Formula	System	Method	Remark	Peak total electron-impact ionization cross section [Å²]
gaseous InCl3(py)	name: trichloro(pyridine)indium	binary-encounter-Bethe (BEB) theory on Hartree-Fock orbitals with an ωB97M-V threshold	this method missed its lab check	24.1